Simulation summary

1. GaK (No. 62): mTASK (remark: doubtful) density of states within about 0.2 eV of the Fermi energy 0.058 states/eV per atom
2. TiPdCuIn (F-43m): HSE06 hybrid DFT density of states within about 0.2 eV of the Fermi energy 0.345 states/eV per atom, mean Fermi velocity ⟨vF⟩ 4.293 10⁵ m/s
3. V2CuGa (P21/m), (010) surface, 9.4 Å film: HISS density of states within about 0.2 eV of the Fermi energy 0.365 states/eV per atom
4. CoFeTa4 (No. 97): GGA-PBEsol density of states within about 0.2 eV of the Fermi energy 1.006 states/eV per atom, Hill shear modulus 70.91 GPa, Young's modulus (Voigt–Reuss–Hill average) 193.5 GPa, C11 344.6 GPa, C12 206.1 GPa, C13 168.0 GPa
5. InNbTi2(110) surface (No. 225), 9.2 Å thick layer: r2SCAN meta-GGA density of states within about 0.2 eV of the Fermi energy 1.090 states/eV per atom
6. AlGaBa(11-20) surface (No. 187), 8.9 Å thick layer: r2SCAN+D3(BJ)-ATM (remark: doubtful) density of states within about 0.2 eV of the Fermi energy 0.515 states/eV per atom
7. Ru4PdSi5 (P4/mmm), (110) surface, 4.1 Å film: r2SCAN meta-GGA (remark: doubtful) density of states within about 0.2 eV of the Fermi energy 0.507 states/eV per atom
8. GaZn2Ti3(101) surface (No. 123), 8.1 Å thick layer: HSE06 hybrid DFT density of states within about 0.2 eV of the Fermi energy 0.773 states/eV per atom
9. BaCaZn (P4/nmm), (101) surface, 11.1 Å film: r2SCAN+SOC (remark: doubtful) density of states within about 0.2 eV of the Fermi energy 1.116 states/eV per atom
10. SnNiCoZr(110) surface (No. 216), 6.6 Å thick layer: r2SCAN meta-GGA density of states within about 0.2 eV of the Fermi energy 0.776 states/eV per atom
11. ordered BaSn0.5Ge0.5(010) surface (No. 38), 10.3 Å thick layer: PBEsol+D3(BJ) density of states within about 0.2 eV of the Fermi energy 0.772 states/eV per atom
12. Al2MnCr (No. 99): PBEsol+SOC density of states within about 0.2 eV of the Fermi energy 0.365 states/eV per atom
13. RuY6Sb2 (No. 189): GGA-PBEsol density of states within about 0.2 eV of the Fermi energy 1.070 states/eV per atom, Hill shear modulus 37.18 GPa, Young's modulus (Voigt–Reuss–Hill average) 94.36 GPa, C11 114.4 GPa, C12 50.72 GPa, C13 46.54 GPa
14. Sn2CuAu(11-20) surface (No. 148), 7.3 Å thick layer: r2SCAN meta-GGA (remark: doubtful) density of states within about 0.2 eV of the Fermi energy 0.570 states/eV per atom
15. In4AuPd(101) surface (No. 123), 3.7 Å thick layer: GGA-PBEsol (remark: doubtful) density of states within about 0.2 eV of the Fermi energy 0.516 states/eV per atom
16. AuAgIn4 (P4/mmm): r2SCAN+SOC density of states within about 0.2 eV of the Fermi energy 0.338 states/eV per atom
17. AuPtCaSr (No. 216): r2SCAN+rVV10 density of states within about 0.2 eV of the Fermi energy 0.466 states/eV per atom, mean Fermi velocity ⟨vF⟩ 6.970 10⁵ m/s
18. MnBaP(100) surface (No. 129), 9.4 Å thick layer: HSE03 density of states within about 0.2 eV of the Fermi energy 0.548 states/eV per atom, DOS spin polarization near EF -17.73 %, maximum local spin moment 3.046 μ_B
19. MgCu2 (P63/mmc), (10-10) surface, 4.3 Å film: HISS (remark: doubtful) density of states within about 0.2 eV of the Fermi energy 0.288 states/eV per atom
20. Co2CaSi2, (100)-oriented slab, film thickness ~10 Å: HSE06 hybrid DFT density of states within about 0.2 eV of the Fermi energy 0.332 states/eV per atom
21. In5Nb2(100) surface (No. 127), 15.0 Å thick layer: OFR2 density of states within about 0.2 eV of the Fermi energy 0.672 states/eV per atom
22. PdLiH(110) surface (No. 123), 3.9 Å thick layer: WC density of states within about 0.2 eV of the Fermi energy 0.135 states/eV per atom
23. RuTa2(101) surface (No. 123), 12.1 Å thick layer: GGA-PBEsol density of states within about 0.2 eV of the Fermi energy 0.958 states/eV per atom
24. RuPtNiAl3 (P4mm), (110) surface, 4.3 Å film: r2SCAN meta-GGA density of states within about 0.2 eV of the Fermi energy 0.661 states/eV per atom
25. Ni3PtFe3Mn(100) surface (No. 44), 8.9 Å thick layer: GGA-PBEsol density of states within about 0.2 eV of the Fermi energy 1.041 states/eV per atom, DOS spin polarization near EF -35.21 %, maximum local spin moment 3.868 μ_B
26. Y2Pt4InAl, (10-10) film, about 8 Å thick, with Co for the outermost Pt: HISS density of states within about 0.2 eV of the Fermi energy 0.421 states/eV per atom, DOS spin polarization near EF -0.25 %, maximum local spin moment 1.906 μ_B
27. Pd4Cu3Ga2 (P-3m1), (10-10) surface, 14.5 Å film: DFT-LDA density of states within about 0.2 eV of the Fermi energy 0.293 states/eV per atom
28. Mo8W(101) surface (No. 139), 8.9 Å thick layer: optPBE-vdW density of states within about 0.2 eV of the Fermi energy 0.962 states/eV per atom
29. V2TaSi6(001) surface (No. 21), 6.4 Å thick layer: r2SCAN meta-GGA density of states within about 0.2 eV of the Fermi energy 0.781 states/eV per atom
30. Al5FeRu4(110) surface (No. 123), 4.2 Å thick layer: GGA-PBEsol density of states within about 0.2 eV of the Fermi energy 1.112 states/eV per atom, DOS spin polarization near EF 4.30 %, maximum local spin moment 2.225 μ_B
31. Zn2AuMg(100) surface (No. 119), 8.1 Å thick layer: AM05 (remark: doubtful) density of states within about 0.2 eV of the Fermi energy 0.333 states/eV per atom
32. PbZnCa, (10-10)-oriented slab, thickness ≈ 12 Å, Ga substituted for the outermost Zn: r2SCAN meta-GGA density of states within about 0.2 eV of the Fermi energy 0.531 states/eV per atom